Computed values

Mo2Cr3C2 (C2/m) (+2.4% uniaxial strain along [100], other dimensions held) was studied in HSE06 hybrid DFT, where its theoretical band gap equals 0.00 eV.
Ag₉Al₅Ga (R3) was studied in r2SCAN meta-GGA, where its formation enthalpy equals 0.01 eV atom⁻¹.